Simulation summary

| Compound | Space group | System | Functional | Remark | Result |
|---|---|---|---|---|---|
| TeO2 | C2/c, #15 | interstitial oxygen (O_i), in the growth limit that most favours this defect | r2SCAN+rVV10 with HSE06 band edges | further charges may be stable | ΔEf(q = 0) with the Fermi energy at the VBM 1.68 eV; ΔEf(q = -2) with the Fermi energy at the VBM 5.68 eV |
| MgAl2SiN4 | I-42m | Si vacancy | r2SCAN with HSE06 band edges | further charges may be stable | ε(3+/4+) − Ev 0.47 eV; Ec − ε(3+/4+) 4.01 eV; ε(2+/3+) − Ev 1.07 eV; Ec − ε(2+/3+) 3.41 eV; ε(−/2+) − Ev 1.94 eV; Ec − ε(−/2+) 2.54 eV |
| BaMn3O6 | C2/m, #12 | - | r²SCAN | - | formation energy -2.30 eV atom⁻¹ |
| BaCuP2O7 | P-1 | (010) surface, ending in 2 O over Cu | r²SCAN | - | computed surface bandgap Eg 1.83 eV |
| MgSO4·H2O | C2/c | F on O's site, site 4e at 0 0.88 0.25 | r2SCAN with HSE06 band edges | - | ε(−/+) − Ev 3.88 eV; Ec − ε(−/+) 3.79 eV |
| BiInO2(10-10) slab | P63/mmc, #194 | top layer BiO2, then 2 In | r²SCAN | - | outward relaxation of surface Bi atoms relative to the slab center -0.01 Å; outward relaxation of surface O atoms relative to the slab center -0.18 Å |
| CdIn2GeAs4 | I-42m, #121 | vanadium at the indium position, in the growth limit that most favours this defect | r2SCAN+rVV10 with HSE06 band edges | - | ΔHf (EF = E_VBM + Eg/2) 1.03 eV |
| hexagonal La2O3 | - | interstitial hydrogen neighboring hafnium at the lanthanum position (H_i–Hf_La) | r²SCAN | - | metastable ε(0/+) − Ev 1.40 eV |
| ordered AgAlSe0.5S1.5 | C2, #5 | selenium antisite on the sulfur site (Se_S), 4c position, (x, y, z) = (0.25, 0.27, 0.7), growth chemical potentials minimizing the defect's E_form | r2SCAN with HSE06 band edges | - | ΔHf (EF = E_VBM + Eg/2) 0.02 eV |
| Ti2C | Fd-3m, #227 | dilute solid solution of selenium | r²SCAN | it replaces C; with a chemical potential of -2.26 eV for the replaced atom | solution energy relative to the elemental solute -0.41 eV |
| B-Ta2O5 | C2/c, #15 | interstitial sodium (Na_i), in the growth limit that most favours this defect | r2SCAN with HSE06 band edges | further charges may be stable | ΔHf (EF = E_VBM + Eg/2) -0.21 eV |
| m-HfO2 | - | interstitial lithium neighboring barium at the hafnium position (Li_i–Ba_Hf) | r²SCAN | - | binding energy (> 0 is attractive) for Ba_Hf′′ + Li_i^• -> (Ba_Hf-Li_i)′ 0.68 eV |
| chalcopyrite AgGaTe2 | - | fluorine at the tellurium position (F_Te) | r2SCAN+rVV10 with HSE06 band edges | - | 0–0 transition energy for hole capture starting from charge state 0 0.84 eV; Franck–Condon relaxation energy on hole trapping by the 0 charge state 0.56 eV; average phonon energy for hole capture in charge state 0 14 meV; lower bound on the Huang–Rhys factor S for hole capture in charge state 0 39.3; classical nonradiative hole-trapping barrier (defect charge 0 before capture) 0.04 eV |
| ordered CuIn0.5Ga0.5TeSe(11-1) slab | C2, #5 | top layer Se, then In, from the bulk band edges | HSE | - | electron affinity 4.49 eV |
| LaAg3Al2(10-10) slab | P6/mmm, #191 | top layer a half-occupied layer of LaAg, then Al | r²SCAN | - | mean in-plane tensile surface stress 1.1 N/m |
| zinc-blende GaAs | - | interstitial hydrogen neighboring silicon at the gallium position (H_i–Si_Ga) | r²SCAN | - | metastable ε(+/2+) − Ev 0.41 eV |